According to r2SCAN+rVV10, ordered Al0.5In0.5N in P-4m2 (remark: doubtful: it includes the strain energy of another functional's geometry) has a ΔH_mix relative to AlN (F-43m) and InN (F-43m) of 60.75 meV per atom.